* trigonal Ti3NbAl2C2(11-20) slab (space group P3m1, #156), 7.7 Å thick layer: DFT (PBEsol) density of electronic states g(E) within roughly 0.2 eV on either side of the Fermi level 0.679 states/eV per atom
* orthorhombic TiMo(100) slab (space group Cmmm, #65), 9.5 Å thick layer: LDA (VWN) density of electronic states g(E) within roughly 0.2 eV on either side of the Fermi level 1.344 states/eV per atom